DFT results

atomic N adsorbed on α-quartz SiO2(0001) with 9.7 F per nm² (0.70 adsorbates per nm²) was studied in RPBE-D3//r2SCAN+rVV10 (remark: not checked against measurements; at best metastable, as a reacted form is lower in r2SCAN+rVV10), where its binding energy to the surface (negative if bound) equals -0.06 eV and its adsorption energy relative to ½ N2 equals 5.00 eV. An O atom (of a hydroxyl; neighbours Ga at 2.10 Å (which has 6 O), In at 2.29 Å (6 O), Zn at 2.32 Å (5 O); H at 0.989 Å; 0.99 Å from the defect) at interstitial H (charge +1; as a hydroxyl; nearest metals Ga at 2.5 Å, Zn at 2.6 Å, Zn at 2.8 Å, In at 2.9 Å and In at 2.9 Å) in a-InGaZnO (In:Ga:Zn = 2:3:1) was studied in HSE06 on r2SCAN geometries (remark: such values missed their lab check; a learned potential made the glass), where its oxygen-17 quadrupolar coupling C_Q equals -5.03 MHz and its electric-field-gradient (EFG) asymmetry η equals 0.34. the F_O defect in a-In-Ga-Zn-O with a cation ratio of In:Ga:Zn = 1:1:2 (original O-site coordination: 1 Ga + 2 Zn at 1.82, 1.96 and 1.97 Å, respectively) was studied in DD-PBE0 (remark: a learned potential made the glass; not checked against measurements; one site in one model; includes a lasting rearrangement of the glass), where its (1+/1-) CTL below the CBM equals -0.52 eV. Within RPBE-D3//r2SCAN+rVV10, MeOH adsorbed on bare amorphous Al2O3 (coverage 0.90 per nm², intact) (remark: not checked against measurements; one small patch, and a learned potential made the glass; at best metastable, as a reacted form is lower in r2SCAN+rVV10) is found to have a binding energy to the surface (negative if bound) of -1.23 eV. Within PBEsol on r2SCAN geometries, In_Ru in a-Ru50Zr50 (unweighted average over sites) (remark: the same calculation in r2SCAN missed its lab check; a learned potential made the glass; some hops differ from the host atom's; sites were chosen for an easy hop of the host's atom) is found to have an excess activation energy of vacancy-mediated hopping over Ru's own (hop barrier difference less vacancy binding) of -0.21 eV. Within ωB97X-D3(BJ), the gas-phase reaction Rh(C5H5)(C4H6) + PH3 → Rh(CH2CHCHCH2)(PH2) + C5H6 is found to have an activation entropy at 298 K and 1 bar relative to the separated reactants on the singlet surface of -151.4 J/(mol K) and a ΔZPVE from the separated reactants to the singlet TS of -2.9 kJ/mol. A Zn atom (bonded to 2 C, and to 4 W of the surface) of intact adsorbed ZnEt2 on pristine tungsten (110) substrate (adsorbate coverage of 0.88 per nm²) was studied in RPBE ΔSCF on r2SCAN+rVV10 geometries (remark: not checked against measurements; at best metastable, as a reacted form is lower), where its work-function-corrected Zn 2p3/2 core-level shift relative to Zn bonded to 2 C in gaseous ZnEt2 (adsorbate-free surface Φ added) equals -2.43 eV. Within r2SCAN on HSE06 geometries, As on N's site next to F on N's site in wurtzite GaN (P63mc) (charge +1, spin 1/2, about C1 symmetry, nucleus: Ga with 3 N at 1.92 to 1.94 Å, 2.9 Å from the atom with the most spin) (remark: this charge is never the stable one; the isotropic part lacks core polarization; in a test radical the isotropic part was over 25% off the all-electron value) is found to have an isotropic hyperfine parameter a(⁶⁹Ga) of 351 MHz and an anisotropic part (A∥ − a_iso)/2 of the ⁶⁹Ga hyperfine interaction of 40.5 MHz.